Simulation summary

PBEsol run on CoCuGe2 (Pmn21), (100) surface, 5.2 Å film finished: work function φ = 4.43 eV
PBE run on Se2V, bromine substitutional on selenium (Br_Se) in a sheet, x_Br = 12.5% (remark: doubtful) finished: work function φ = 5.03 eV
PBEsol run on hexagonal Mn3Sn(0001) slab (P63/mmc), thickness t = 6.4 Å finished: work function φ = 4.54 eV
PBEsol run on hexagonal HfSn2(0001) slab (P6222), thickness t = 10.1 Å finished: work function φ = 4.04 eV
revTPSS run on monoclinic Ge5MoSiW2(001) slab (C2), thickness t = 20.2 Å finished: work function φ = 4.39 eV
LDA run on trigonal Ge2P2Te (P-3m1), two-dimensional (2D) nanosheet, 1-layer finished: work function φ = 4.97 eV
HSE03 run on Sn2Si2S2Te3Se3, sheet (remark: doubtful: this k-mesh is coarse for a metal) finished: work function φ = 5.03 eV
r2SCAN+D3(BJ)-ATM run on Hf2S3Te3, two-dimensional (2D) nanosheet, in-plane strain εxx = εyy = +1% finished: work function φ = 4.49 eV
PBEsol run on CTa2, slab cut parallel to the (10-10) plane, thickness ≈ 11 Å finished: work function φ = 3.70 eV
PBE run on rhombohedral PtTe(10-11) slab (R-3m), thickness t = 10.1 Å finished: work function φ = 4.70 eV
PW91 run on MoO2, slab cut parallel to the (100) plane, thickness ≈ 9 Å (remark: doubtful) finished: work function φ = 4.73 eV
PBEsol run on cubic VZn3(111) slab (Pm-3m), thickness t = 6.5 Å finished: work function φ = 4.37 eV
PBEsol run on tetragonal Au2Pd(001) slab (I4/mmm), thickness t = 12.1 Å finished: work function φ = 5.29 eV
PBE run on tetragonal Co2NiSi6(100) slab (I4/mmm), thickness t = 3.8 Å finished: work function φ = 4.71 eV
PBEsol run on trigonal AuCuSn2(10-10) slab (P-3m1), thickness t = 3.7 Å finished: work function φ = 4.38 eV
r2SCAN+rVV10 run on orthorhombic IrSi2Ti(010) slab (Pmc21), thickness t = 9.3 Å finished: work function φ = 4.85 eV
r2SCAN+D3(BJ) run on hcp La (P63/mmc), (0001) surface, 6.0 Å film finished: work function φ = 3.28 eV; vs lab value: La (phase not stated): work function = 3.3 eV (thermionic)
PBE run on B20 MnSi(001) slab, thickness t = 6.8 Å finished: work function φ = 4.29 eV
PBE run on orthorhombic CoCu2Ti(110) slab (Pmmm), thickness t = 4.3 Å (remark: doubtful) finished: work function φ = 4.48 eV
PBE run on monoclinic MoSi4W(100) slab (C2/m), thickness t = 11.8 Å finished: work function φ = 4.49 eV
LDA run on PdNiGe2 (Pmm2), (110) surface, 9.7 Å film finished: work function φ = 4.93 eV
PBEsol run on TiRuO4, (010) film, about 13 Å thick ({110} on the underlying tetragonal axes) finished: work function φ = 5.61 eV
PBE run on MnSnGe (P4/nmm), (100) surface, 10.8 Å film (remark: not the ground state) finished: work function φ = 4.33 eV
PW91 run on TiCrH (Amm2), (010) surface, 4.8 Å film (remark: doubtful) finished: work function φ = 3.54 eV
r²SCAN run on orthorhombic O4TiW(100) slab (Pmn21), thickness t = 7.1 Å finished: work function φ = 3.56 eV
RPBE run on orthorhombic Ge2NbTi(010) slab (Cmmm), thickness t = 4.7 Å finished: work function φ = 3.33 eV
PBE run on InTe, Sb substituting for Te in a sheet, 1 in 18 (remark: doubtful: the k-mesh, or the interpolation on it, may be too coarse) finished: work function φ = 5.17 eV
rev-vdW-DF2 run on monoclinic MoSe2 (P21/m), two-dimensional (2D) nanosheet, 2-layer stack (remark: doubtful: the result may have an error that comes from the set-up or the analysis) finished: work function φ = 5.32 eV; vs lab value: MoSe2 (phase not stated): work function = 4.3 eV (monolayer, 298 K, n-type, transferred onto graphene on SiC, Kelvin probe microscopy)
SCAN run on delafossite CuRhO2 (R-3m), (10-10) surface, 4.4 Å film finished: work function φ = 5.81 eV
PBEsol run on hexagonal Rh3W(0001) slab (P63/mmc), thickness t = 4.4 Å finished: work function φ = 5.08 eV
rev-vdW-DF2 run on rhombohedral AgGeLi2(10-11) slab (R-3m), thickness t = 7.7 Å finished: work function φ = 3.70 eV
RPBE run on WP2 (Cmc21), (010) surface, 22.4 Å film finished: work function φ = 4.88 eV